According to HSE06, the (100) surface of RbBa2TaO5 [Immm] (4.0 Å film) has a theoretical smallest valence-to-conduction band gap at the same k-point of 3.334 eV.